DFT results

At the HSE06 ΔSCF on r2SCAN+rVV10 geometries level, a surface O atom (bonded to H and Si, and to Mo of the adsorbate; donating an H bond to O; 0.1 Å below the adsorbate-free surface's top heavy atom) beside intact adsorbed MoCl5 on OH-terminated amorphous SiO2 (4.1 OH nm⁻²) (θ = 0.69 nm⁻²) (remark: its lab check passed, but had no case like this; one small patch, and a learned potential made the glass; the surface is metastable, as it has a lower form) shows an E_B(O 1s) (adsorbate-free surface E_vac = 0, calibrated to one experimental line) of 538.82 eV and a ΔE_B(O 1s) relative to the substrate line of 0.65 eV. At the r2SCAN ΔSCF on r2SCAN+rVV10 geometries level, a surface O atom (bonded to H and 2 Hf; level with the adsorbate-free surface's top heavy atom) beside reacted hexafluoroacetylacetone (enol) (split into C5HF6O2 (on Hf and O) and H (on O)) on clean monoclinic HfO2(001) slab (θ = 0.95 nm⁻²) (remark: its lab check passed, but had no case like this; the surface is metastable, as it has a lower form; other products may be lower) shows an E_B(O 1s) (adsorbate-free surface E_vac = 0, calibrated to one experimental line) of 537.66 eV, a ΔE_B(O 1s) relative to the substrate line of 1.62 eV, an initial-state contribution to the O 1s core-level shift relative to the substrate peak of 0.54 eV and an O 1s XPS shift due to final-state effects, measured from the substrate's own peak of 1.08 eV.